Simulation summary

Pr24Mg7Ti in P4/mmm; r²SCAN; E_f 0.01 eV per atom
Mg5ZnN4 in Pmmn; r²SCAN; E_f -0.70 eV per atom
Cu2NiO4 in C2/c; r²SCAN; E_f -0.71 eV per atom
Sc3TiN4 in Cmmm; r²SCAN; E_f -2.12 eV per atom